DFT results

monoclinic ScSBr (C2/m)
functional: HSE06+D3(BJ)
volume: 26.7 Å³/atom